First-principles data

compound; symmetry; functional; magnetic moment per atom [μ_B/atom]
CdNa3OF3; P4/mmm, No. 123; r2SCAN; 0.00